First-principles data

PBE run on GdYO₂ (space group R3m) finished: net spin moment = 2.11 Bohr magnetons per atom
HSE06@PBE run on Sr2GeTe3 (space group P-3m1) finished: calculated energy band gap = 1.42 eV
PBEsol+D3(BJ) run on SnSiO₃ (space group Cm) finished: calculated energy band gap = 0.00 eV
PBE+D3(BJ) run on HfTe₂ (space group P3̄m1) finished: second-order elastic constant C13 = 13.93 GPa, second-order elastic constant C33 = 55.38 GPa, second-order elastic constant C44 = 22.60 GPa
RPBE run on HfTi₂W₃N₆ (space group P3m1) finished: E_f = -0.64 eV atom⁻¹
r2SCAN run on ordered Hf₀.₂₅Ti₀.₇₅N (space group R3̄m), uniaxial strain ∥ [0001]: +1% finished: V/N = 10.1 Å3/atom
LDA run on Mn₃Fe₅ (space group Cmm2), +6.75% [100]/[001] shear strain finished: density of states within about 0.2 eV of the Fermi energy = 1.430 states/eV per atom, spin polarisation in the vicinity of the Fermi level = 34.31 %, max. atomic spin moment ms = 2.079 μB
MACE-MPA-0 (machine-learned potential) run on CoIrSi₂ (space group P2₁) finished: polycrystalline shear modulus in the Voigt-Reuss-Hill approximation = 109.0 GPa, VRH Young's modulus = 287.9 GPa, νH = 0.321, longitudinal sound speed in the polycrystalline material = 6.263 km s⁻¹, transverse acoustic velocity vT in polycrystalline form = 3.217 km s⁻¹, Debye temperature from elastic constants = 467.1 K
PET-OMat-S (machine-learned potential) run on ordered CoGe₀.₅Si₀.₅ (space group P4/mmm) (remark: without LO-TO splitting) finished: top zone-centre optical mode = 343 cm-1
PBE run on HfZrTi₂Mo₂N₆ (space group Pm), (001) in-plane biaxial strain of +2% finished: density of states within about 0.4 eV of the Fermi energy = 0.371 states/eV per atom, elastic strain energy = 10.85 meV/atom, half-trace of the in-plane stress tensor (compression negative) = 8.161 GPa
LDA run on ZrGeTe (space group P4/nmm), uniaxial strain ∥ [001]: +1.2% (remark: without LO-TO splitting) finished: top zone-centre optical mode = 239 cm-1
r2SCAN run on ordered W₀.₅Mo₀.₅O₃ (space group Cmm2) finished: E_f = -2.21 eV atom⁻¹